When a (001)-oriented monoclinic ordered Si0.5Ge0.5 surface (No. 15) (4.8 Å thick hydrogen-passivated film) is calculated with r2SCAN+rVV10 (remark: doubtful: it includes the strain energy of another functional's geometry), the excess energy per unit surface area vs. the bulk and free H2 molecules is 0.261 J/m2.